Calculated properties

## SnGe (tin germanide) (space group Cm)
r²SCAN results
electronic density of states near the Fermi level (within about 0.4 eV): 0.107 states/eV per atom

## RbKCa₂F₆ (rubidium potassium calcium fluoride) (space group Fm-3m), +2% [001] uniaxial strain
r²SCAN results
effective mass of electrons: 0.54 m0